{"formula": "Rb4Pd3Ni3S8", "sg": "C2", "case": "+1% biaxial strain in the (001) plane", "xc": "DFT-PBE", "energy relative to the unstrained cell [meV/atom]": 0.465, "mean in-plane stress, positive in tension [GPa]": 0.298}
{"formula": "CdZnSSe", "sg": "Pmm2", "case": "uniaxial strain ε = +0.8% along [001]", "xc": "DFT-PBE", "energy relative to the unstrained cell [meV/atom]": 0.173, "uniaxial stress, positive in tension [GPa]": 0.310}